At the PBEsol ΔSCF on r2SCAN+rVV10 geometries level, an N atom (in C12H33N4Zr; bonded to 2 C and Zr; one of 3 alike) of reacted Zr(NEtMe)4 (turned into C12H33N4Zr (with H from the slab, on O)) on β-Si3N4(0001) surface with 6.0 OH and 6.0 NH groups per nm² (coverage 0.67 × 10¹⁴ cm⁻²) (remark: its lab check passed, but had no case like this; the surface is metastable, as it has a lower form; other products may be lower) shows a N 1s core ionization energy (relative to the vacuum level of the surface with no adsorbate, calibrated using one experimental peak) of 402.87 eV and a XPS chemical shift of N 1s from the substrate component of -0.04 eV.
According to HSE06 ΔSCF on r2SCAN+rVV10 geometries, a surface N atom (bonded to H and 3 Si; donating an H bond to O; 2.1 Å below the adsorbate-free surface's top heavy atom) beside intact adsorbed AlCl3 on a-Si2N2O whose surface holds 1.7 NH2, 3.4 OH and 3.4 NH per nm² (coverage 0.85 × 10¹⁴ cm⁻²) (remark: its lab check passed, but had no case like this; one small patch, and a learned potential made the glass; the surface is metastable, as it has a lower form; a bond of the surface opens) has a N 1s core ionization energy (relative to the vacuum level of the surface with no adsorbate, calibrated using one experimental peak) of 404.03 eV and a XPS chemical shift of N 1s from the substrate component of 1.77 eV.
According to r2SCAN ΔSCF on r2SCAN+rVV10 geometries, an N atom (bonded to 2 C, and to Hf of the surface) of intact adsorbed pyridine on surface-fluorinated monoclinic HfO2(001) bearing 7.6 bridging fluorine atoms per square nanometer (coverage 0.95 × 10¹⁴ cm⁻²) (remark: its lab check passed, but had no case like this; one of several forms of this termination; the surface is metastable, as it has a lower form) has a N 1s core ionization energy (relative to the vacuum level of the surface with no adsorbate, calibrated using one experimental peak) of 405.57 eV.
At the PBEsol ΔSCF on r2SCAN+rVV10 geometries level, an N atom (in C4H11N2Zr; bonded to 2 C and Zr) of the adsorbed product of the step O-Zr(NMe2)3* → O-Zr(NMe2)(NMeCH2)* + HNMe2 (earlier: Zr(NMe2)4 binds at O-H and loses NMe2 as HNMe2) on hydroxylated monoclinic ZrO2(-111), with 4.5 bridging OH per nm² (coverage 0.75 per nm²) (remark: its lab check passed, but had no case like this; the product may have lower forms) shows a N 1s core ionization energy (relative to the vacuum level of the surface with no adsorbate, calibrated using one experimental peak) of 402.09 eV.
At the PBEsol ΔSCF on r2SCAN+rVV10 geometries level, a surface N atom (bonded to 5 Ti, and to W of the adsorbate; level with the adsorbate-free surface's top heavy atom) beside intact adsorbed WOCl4 on bare TiN(100) (coverage 0.86 per nm²) (remark: its lab check passed, but had no case like this) shows a N 1s core-level binding energy (CLBE, Fermi-level reference, aligned to one measured peak) of 397.94 eV and a XPS chemical shift of N 1s from the substrate component of 0.50 eV.
At the r2SCAN ΔSCF on r2SCAN+rVV10 geometries level, an N atom (bonded to N and O) of intact adsorbed N2O on bare anatase TiO2(101) (coverage 0.86 per nm²) (remark: less sure, as electrons probably drifted into a level that the hole pulls down) shows a N 1s core ionization energy (relative to the vacuum level of the surface with no adsorbate, calibrated using one experimental peak) of 411.29 eV.
At the RPBE ΔSCF on r2SCAN+rVV10 geometries level, an N atom (bonded to 2 C and Si, and to Ta of the surface; one of 2 alike) of intact adsorbed SiH2(NEt2)2 on distorted form of the adsorbate-free c-TaN(100) surface (coverage 0.65 × 10¹⁴ cm⁻²) (remark: its lab check passed, but had no case like this; the thin slab distorts; the surface is metastable, as it has a lower form; the slab is probably too thin, so it may be 0.4 eV off; the hole is probably overscreened in this small cell) shows a N 1s core-level binding energy (CLBE, Fermi-level reference, aligned to one measured peak) of 399.86 eV and a XPS chemical shift of N 1s from the substrate component of 1.41 eV.
At the HSE06 ΔSCF on r2SCAN+rVV10 geometries level, a surface N atom (bonded to 3 Ga, and to Ga of the adsorbate; level with the adsorbate-free surface's top heavy atom; one of 2 alike) beside reacted GaMe3 (split into CH3Ga (on Ga and N) and 2 × CH3 (on Ga)) on bare GaN(10-10) surface (coverage 1.01 × 10¹⁴ cm⁻²) (remark: its lab check passed, but had no case like this; other products may be lower) shows a N 1s core ionization energy (relative to the vacuum level of the surface with no adsorbate, calibrated using one experimental peak) of 401.76 eV and a XPS chemical shift of N 1s from the substrate component of -0.03 eV.
According to HSE06 ΔSCF on r2SCAN+rVV10 geometries, a surface N atom (bonded to 4 Al; 0.1 Å below the adsorbate-free surface's top heavy atom) beside intact adsorbed W(CO)6 on bare AlN(10-10) (coverage 1.08 per nm²) (remark: its lab check passed, but had no case like this; at best metastable, as a reacted form is lower; a bond of the surface opens) has a N 1s core ionization energy (relative to the vacuum level of the surface with no adsorbate, calibrated using one experimental peak) of 401.08 eV and a XPS chemical shift of N 1s from the substrate component of -0.04 eV.
At the r2SCAN ΔSCF on r2SCAN+rVV10 geometries level, an N atom (in a molecule with no bond to the surface; bonded to 2 H and Si; accepting an H bond from O, donating an H bond to O) of intact adsorbed SiMe3(NH2) on (101) surface of α-cristobalite SiO2 with a single-silanol density of 4.9 nm⁻² (coverage 0.61 × 10¹⁴ cm⁻²) (remark: its lab check passed, but had no case like this) shows a N 1s core ionization energy (relative to the vacuum level of the surface with no adsorbate, calibrated using one experimental peak) of 404.35 eV.
At the PBEsol ΔSCF on r2SCAN+rVV10 geometries level, an N atom (in C2H6N; bonded to 2 C, and to Ge of the surface) of reacted Sn(NMe2)4 (split into C6H18N3Sn (on Ge) and C2H6N (on Ge)) on bare Ge(100), with buckled dimers (p(2×2)) (coverage 0.78 per nm²) (remark: its lab check passed, but had no case like this; other products may be lower) shows a N 1s core ionization energy (relative to the vacuum level of the surface with no adsorbate, calibrated using one experimental peak) of 402.77 eV.
At the LAK ΔSCF on r2SCAN geometries level, an N atom (bonded to 6 Ta at 2.18 to 2.29 Å; 3.2 Å from the defect's centre; 4.4 Å into the electrode from the electrode's outer plane) at an N vacancy (4.4 Å into the electrode from the electrode's outer plane) in a stack of amorphous Al2O3 sandwiched between TaN(001) electrodes with 4.8 additional O atoms/nm² (remark: atoms' shifts narrowly missed their lab check; one small model of the interface; the stack has a lower, rebuilt form) shows a N 1s XPS peak position in binding energy (E_F = 0, calibrated to one measured peak) of 397.71 eV and a N 1s BE shift vs. the mean BE inside the defect-free electrode of -0.39 eV.
According to r2SCAN ΔSCF on r2SCAN+rVV10 geometries, an N atom (in C10H24N3W; bonded to C and W, and to Mo of the surface) of reacted W(NtBu)2(NMe2)2 (split into C10H24N3W (on Mo) and C2H6N (on Mo)) on bare Mo(110) surface (coverage 0.65 × 10¹⁴ cm⁻²) (remark: its lab check passed, but had no case like this; other products may be lower) has a N 1s core-level binding energy (CLBE, Fermi-level reference, aligned to one measured peak) of 397.29 eV.
According to PBEsol ΔSCF on r2SCAN+rVV10 geometries, an N atom (in C12H29N3Ta; bonded to C and Ta; accepting an H bond from O) of the adsorbed product of the step O-H* + Ta(NtBu)(NEt2)3 → O-Ta(NtBu)(NEt2)2* + HNEt2 on hydroxylated hexagonal La2O3(0001) (10.0 OH/nm²) (coverage 0.83 × 10¹⁴ cm⁻²) (remark: its lab check passed, but had no case like this; one of several forms of this termination; the surface is metastable, as it has a lower form; the product may have lower forms; a little less sure, as it converged slowly) has a N 1s core ionization energy (relative to the vacuum level of the surface with no adsorbate, calibrated using one experimental peak) of 399.91 eV.
At the PBEsol ΔSCF on r2SCAN+rVV10 geometries level, an N atom (bonded to H, C and Si; one of 2 alike) of intact adsorbed SiH2(NHtBu)2 on bare Ru(0001) surface (coverage 0.63 × 10¹⁴ cm⁻²) (remark: its lab check passed, but had no case like this; at best metastable, as a reacted form is lower) shows a N 1s core-level binding energy (CLBE, Fermi-level reference, aligned to one measured peak) of 397.84 eV.
According to HSE06 ΔSCF on r2SCAN+rVV10 geometries, an N atom (bonded to 2 H and N) of intact adsorbed N2H4 on bare In0.5Ga0.5As(110) surface (coverage 0.69 × 10¹⁴ cm⁻²) (remark: its lab check passed, but had no case like this; the alloy is an ordered stand-in) has a N 1s core ionization energy (relative to the vacuum level of the surface with no adsorbate, calibrated using one experimental peak) of 404.75 eV.